Computed values

Compound, Symmetry, Case, Method, Remark, Result
pristine Ge(100) in the p(2×2) asymmetric-dimer structure, -, "etch step COF2(g) → COF (on 1 Ge) + F (on 1 Ge) (COF2 breaking its C-F bond), 1.28 nm² supercell", RPBE//r2SCAN+rVV10, not checked against measurements; the adsorbed state is a chemically bound adduct; the path starts from an adduct, reactant adsorption energy (negative if bound) 0.20 eV
amorphous In-Ga oxide (In:Ga = 1:1), -, "O atom (bonded to 2 In and 2 Ga; 3.80 Å from the defect) at interstitial H (charge +1; as a hydroxyl; nearest metals Ga at 2.5 Å, In at 2.7 Å, In at 2.7 Å, Ga at 2.8 Å and In at 3.1 Å)", DFT (r2SCAN), "not checked against measurements; a learned potential made the glass; without the cell's charged background, about 0.2 eV higher per unit of positive charge; with the core hole its sign may differ", initial-state O 1s core-level shift (CLS) from the mean O binding energy in the defect-free film 0.80 eV; initial-state O 1s core-level shift (CLS) from the same atom's binding energy in the pristine structure 0.01 eV
ZB AlN containing 8.33% strontium and 8.33% hafnium (cation basis), -, "stress-free, Al40Sr4Hf4N48 SQS supercell, one configuration", HSE06 on r2SCAN+rVV10 geometries, not checked against measurements, relative energy (wurtzite phase = 0) 56.1 meV per formula unit
amorphous In-Ga-Zn-O (In:Ga:Zn = 2:3:1), -, "O atom (bonded to 2 In and 1 Ga at 1.81 to 2.14 Å), undefected host, quenched structure no. 3", LAK on r2SCAN geometries, such values missed their lab check; a learned potential made the glass, oxygen-17 quadrupolar coupling C_Q 4.59 MHz
α-quartz silica, -, "Ga_Si-Zr_Si pair, net magnetization 2 μB (q = +1), 1 μB (q = 0), metastable geometry for q = +1", DD-r2SCAN, "the same atoms are lower as another defect; from an extrapolated curve; such barriers missed their lab check, and real ones can be far lower", "classical barrier to hole trapping by the defect in charge state 0, from configuration-coordinate curves 0.03 eV"
gas-phase reaction AlMeCl2(AsH3) → AlMeCl2 + AsH3, -, -, a collision-limit estimate on ωB97M-V//PBE0-D3(BJ), not checked against measurements, "log10(k∞,max/s⁻¹) at 200 °C 12.5"
"C adatom over second-layer C, dangling bond backed by three Si, near the SiO2 interface on polar 4H-SiC", -, "0.5 Å into the amorphous SiO2 from interface 1, the Si face, (0001), of 4H-SiC against SiO2, total charge 0, reaction: C• + H2 → C-H + H", r2SCAN+rVV10, one path at one site in one model; the same calculation in HSE06 missed its lab check, reaction energy from isolated reactants to isolated products 0.05 eV
fourth transition state in the aqueous cleavage of the B-N bond of B(NH2)2-NHB(NH2)2 (a cluster model of boron nitride) by HF with H3O⁺, -, "3 further explicit waters, etchant at 1 mol/L, its parts already together, associative path; at this point: H transfer", B3LYP-D4/C-PCM, -, B–N(leaving group) distance 1.581 Å; imaginary frequency magnitude 726 1/cm
monoclinic zirconium dioxide, -, "La_Zr-N_O pair, charge +1, spin 1/2, on the O site with 3 Zr at a mean 2.09 Å, about C1 symmetry, nucleus: O with 3 Zr at 2.08 to 2.17 Å, 2.62 Å from the atom with the most spin", r2SCAN on HSE06 geometries, -, eQV_zz/h at the ¹⁷O nucleus 0.53 MHz; N↑ − N↓ in the atom's Voronoi cell 0.034 electrons
freestanding WS2 monolayer with adsorbed NO, -, "adsorbed as the whole molecule, 0.72 per square nanometre", RPBE-D3//r2SCAN+rVV10, not checked against measurements, adsorbate binding energy Eb (more negative = stronger binding) -0.13 eV
amorphous In-Ga-Zn oxide (In:Ga:Zn = 4:1:1), -, "Ga atom (bonded to 4 O; 3.34 Å from the defect) at interstitial H (charge -1; as H on metal; nearest metals Ga at 1.6 Å, In at 2.8 Å, In at 3.1 Å, In at 3.3 Å and Ga at 3.3 Å)", DFT (r2SCAN), "not checked against measurements; a learned potential made the glass; usually not the lowest form at this charge; without the cell's charged background, about 0.2 eV higher per unit of positive charge; with the core hole its sign may differ", initial-state Ga 1s core-level shift (CLS) from the mean Ga binding energy in the defect-free film -0.16 eV; initial-state Ga 1s core-level shift (CLS) from the same atom's binding energy in the pristine structure -0.24 eV
beta-silicon nitride, P6_3/m, "point defect Y_Si, charge -2, spin 1/2, about Cs symmetry, nucleus: Si with 4 N at 1.72 to 1.73 Å, 7.54 Å from the atom with the most spin", PBEsol on HSE06 geometries, this charge is never the stable one; the isotropic part lacks core polarization, ²⁹Si Fermi contact term -14.7 MHz; b(²⁹Si) (A∥ = a + 2b) -0.62 MHz
(001)-oriented polar orthorhombic ZrO2 (space group Pca2_1) between short-circuited (110)-oriented tungsten electrodes, -, "8 cation planes thick, bcc W strained to fit the film, abrupt single-domain model, polarization counted from cubic fluorite, with 1/2 H added for each outermost cation at its top interface, at the top electrode", r2SCAN+rVV10, this method missed its lab check; includes any change in the interface's bonding, Φn(P away from electrode) − Φn(P toward electrode) -0.16 eV; screening length λ_eff -0.013 Å
"hydroxyl-covered m-HfO2(-111) with terminal OH at 2.3/nm², bridging OH at 2.3/nm² and H2O at 2.3/nm²", -, "surface Hf atom (bonded to 6 O, and to O of the adsorbate; 1.9 Å below the adsorbate-free surface's top heavy atom) beside intact adsorbed HCOOH, adsorbed at a surface density of 0.76 × 10¹⁴ per cm²", r2SCAN on r2SCAN+rVV10 geometries, "at best metastable, as a reacted form is lower", "ground-state QTAIM charge of Hf 2.69 e; Hf Bader charge (core-hole state, incl. hole charge) 2.84 e"
surface step Ir(acac)(CO)2* → Ir(acac)(CO)* + CO* on Si-precovered Ir(211) (2.2 Si/nm²), -, "1.82 nm² cell, acac: acetylacetonate", harmonic transition-state theory on optB88-vdW//rev-vdW-DF2, "the same calculation in rev-vdW-DF2 missed its lab check on clean surfaces' barriers; may be too fast, as any rise to the separated fragments isn't counted", log10 of the rate constant of the forward reaction in s⁻¹ at 200 °C 12.5; log10 of the rate constant of the forward reaction in s⁻¹ at 300 °C 12.7; log10 of the rate constant of the forward reaction in s⁻¹ at 400 °C 12.8; reactive sticking coefficient at 300 °C (log10) 0.0
adsorbate-free anatase TiO2(001), -, "etch step *TiBr3 + HBr(g) → *TiBr3-Br + H (on 1 O), where Br is shared with Ti (HBr splitting its H-Br bond; once the site has reacted with 3 HBr), surface unit cell of 1.28 nm²", RPBE//r2SCAN+rVV10, "not checked against measurements; a higher saddle may lie on the way; the saddle covers only a later part of the step; the surface is metastable, as it has a lower form", ETS − E_intermediate 1.41 eV; transition-state energy vs. reactants at infinite separation 0.95 eV